Q: What does DFT-PBEsol give for orthorhombic Ga₃PAs₂ (Imm2)?
A: The volume is 21.7 Å³/atom.

Task: estimate the DFT-PBEsol result for cubic strontium gallium vanadium oxide (Sr₂GaVO₆) (Fm3̄m).
Answer: volume 11.3 Å³/atom